Calculated properties

1. an extra La atom in borosilicate glass with four B to 15 Si, charge +2, mean over cells' lowest sites: r2SCAN (remark: this method missed its lab check; the glass is a bond-switching model) d_min(La–X), X = any neighbouring atom 2.71 angstrom
2. Ge at the Σ3 (112)[1-10] symmetric tilt grain boundary in bcc W, most stable site, one solute atom per 0.74 nm²: r2SCAN d_min(Ge-W) at the Ge solute 2.70 angstrom, net Bader charge of the Ge solute -0.47 e, Voronoi cell volume of the Ge solute 16.2 Å^3